{"formula": "Na3Ge3SbSi2O14", "sg": "P321", "xc": "DFT (r2SCAN)", "E_form [eV/atom]": -2.16}
{"formula": "In3O6Rh", "sg": "Ia-3", "xc": "DFT (r2SCAN)", "E_form [eV/atom]": -1.60}
{"formula": "CsPb26HSe26", "sg": "Fm-3m", "xc": "DFT (r2SCAN)", "E_form [eV/atom]": -0.65}
{"formula": "Se17Ta8", "sg": "C2/m", "case": "spin-restricted", "xc": "r2SCAN+rVV10", "E_form [eV/atom]": -0.85}
{"formula": "skutterudite BaFe4Sb12", "xc": "DFT (r2SCAN)", "E_form [eV/atom]": -0.12}
{"formula": "VFe", "sg": "Pm-3m", "xc": "DFT (r2SCAN)", "E_form [eV/atom]": -0.06}
{"formula": "Ag7Po6", "sg": "Pmm2", "xc": "DFT (r2SCAN)", "E_form [eV/atom]": 0.00}
{"formula": "CuMoO4 (cupric molybdate)", "sg": "P2_1/m", "measured": "CuMoO4 (P-1): formation enthalpy = -225 kcal/mol (298 K)", "xc": "r2SCAN+rVV10", "E_form [eV/atom]": -1.65}
{"formula": "YTiGe", "sg": "P4/nmm", "xc": "DFT-PBEsol", "E_form [eV/atom]": -0.76}
{"formula": "As2GaNaSr4Te3", "sg": "C2/c", "xc": "r2SCAN+rVV10", "E_form [eV/atom]": -1.49}
{"formula": "CdTiW2", "sg": "P4/nmm", "xc": "DFT (r2SCAN)", "E_form [eV/atom]": -0.02}
{"formula": "Al3Au2Pb", "sg": "P-3m1", "xc": "DFT (r2SCAN)", "E_form [eV/atom]": -0.35}